First-principles data

An O atom (bonded to 2 In, 1 Ga and 1 Zn; 3.03 Å from the defect) at an O vacancy holding one H (charge -1; as H on metal; the missing O was bonded to 2 In and 1 Ga; nearest metals Ga at 1.9 Å, In at 2.0 Å, In at 2.2 Å, Zn at 3.3 Å and Zn at 3.4 Å) in reduced-density amorphous InGaZnO₄ (ρ = 4.75 g cm⁻³) was studied in LAK on r2SCAN geometries (remark: such values missed their lab check; a learned potential made the glass; the structure isn't a minimum in HSE06; metals trap two of the electrons, and in HSE06 such forms are almost never as stable as charge +1), where its C_Q(¹⁷O) equals -1.76 MHz.